Calculated properties

When a substitutional Sc impurity at the Zr site next to an O monovacancy in monoclinic ZrO2 (charge +2, spin 1/2, on the O site with 3 Zr at a mean 2.09 Å, about C1 symmetry, nucleus: O with 3 Zr at 2.05 to 2.22 Å, 2.59 Å from the atom with the most spin) is calculated with r2SCAN on HSE06 geometries (remark: in a test radical the isotropic part was over 25% off the all-electron value), the ¹⁷O hyperfine coupling (A_xx + A_yy + A_zz)/3 is -21.6 MHz and the electron–nuclear dipolar coupling constant T for ¹⁷O (A∥ = A_iso + 2T) is -17.3 MHz.

When HCl-induced splitting of In(NH2)2(NH3)-NHIn(NH2)2(NH3) (InN model cluster) at its In–N bond under aqueous conditions (with 3 extra waters treated explicitly, 1 mol L⁻¹ preassembled etchant, metal first coordinates the incoming group) is calculated with ωB97M-V/SMD//B3LYP-D4 (remark: this method missed its lab check; the metal has fewer neighbors than in many solids, so may react far more easily than its film; the metal may hold too few waters; ωB97M-V's barriers on metals are below measured ones; forms with a further bridge, which can be much lower, were left out), the gas-phase electronic contribution to ΔG‡ at 25 °C is 103.1 kJ/mol, the continuum solvation contribution to the Gibbs energy of activation at 25 °C is -32.7 kJ/mol, the zero-point component ΔE_ZPE of the Gibbs activation energy at 25 °C is -5.2 kJ/mol, the thermal enthalpy correction to ΔG‡ (excluding ZPE) at 25 °C is 0.3 kJ/mol and the entropy correction (-TΔS) to the Gibbs activation energy at 25 °C is -0.7 kJ/mol.

When heavily doped AlSb (F-43m) with 1.56% substitution of Al by Mg ([Mg] = 2.7×10²⁰ cm⁻³) (neutral dopants in a periodic supercell, lattice constants fixed at the undoped r2SCAN+rVV10 values, without SOC) is calculated with TASK on r2SCAN geometries (remark: not checked against measurements), the relative band velocity at E_F (doped/undoped, with the dopant-array band-folding correction) is 0.94, the unfolded-band spectral weight at k_F is 92 %, the Mg-derived fraction of the band at the Fermi level E_F is 0.4 % and the projected weight of the undoped band on the atom to be replaced, at the Fermi surface is 0.2 %.

When CF4 adsorption complex on hydroxylated rutile SnO2(110) (4.7 terminal OH/nm², 4.7 bridging OH/nm²) (adsorbed as the whole molecule, 0.78 per square nanometre) is calculated with r2SCAN+rVV10, the minimum non-bonding separation of adsorbate F from surface H is 2.48 Å and the maximum change in C–F bond length upon adsorption is -0.001 Å.